First-principles data

Calculations on La2GeBr2 in P-3m1 with r2SCAN+rVV10 yield an average electron effective mass of 0.41 m_0.
Calculations on ordered Sr0.5Ca0.5Cu2 in Immm with r²SCAN yield a Cu–Cu nearest-neighbor distance of 2.42 angstrom, a dNN(Ca–Cu) of 3.13 angstrom and a dNN(Sr–Cu) of 3.14 angstrom.
With r²SCAN, we obtain for TiTaGeC in P-6m2 a N(EF) including spin-orbit coupling of 0.49 per eV per atom.
With r²SCAN, we obtain for Sc3Zr4TaN8 in R-3m a 2p-projected electron count per N site in the occupied bands of 4.2 and a band center ε_2p − EF of occupied N states of -5.13 eV.